## Au2CuSr2 [Immm]
r2SCAN results
energy of formation: -0.54 eV/atom

## CuPd2Se4 [Fd-3m]
r2SCAN results
theoretical band gap: 0.00 eV